Calculated properties

- InGaZnO4 in the amorphous phase, Ga atom (bonded to 4 O; to 5 O without the defect; 3.59 Å from the defect) at an O vacancy holding one H (charge +1; as H on metal; the missing O was bonded to 3 In and 1 Zn; nearest metals Zn at 2.1 Å, In at 2.1 Å, In at 2.6 Å, In at 2.8 Å and Ga at 3.0 Å): DFT (r2SCAN) (remark: such values missed their lab check; a learned potential made the glass; the structure isn't a minimum in HSE06) ⁷¹Ga quadrupole coupling constant (C_Q) -30.3 MHz, quadrupole asymmetry parameter η 0.57